Computed values

Formula, Space group, Method, Result
FeCrIrO6, #163, DFT-HSE06, "calculated smallest direct band-gap energy Eg,dir 0.69 eV"
Ti3NiRu2, #123, DFT-r2SCAN, interband ε2 at 3 eV 31; interband ε2 at 5 eV 13